First-principles data

S5Sc4Tb (space group I4/m, no. 87)
functional: r²SCAN
shear modulus: 55 GPa
modulus of elasticity in tension: 141 GPa

SrI2 (space group Pnma)
functional: r2SCAN+rVV10
shear modulus: 5 GPa
modulus of elasticity in tension: 13.3 GPa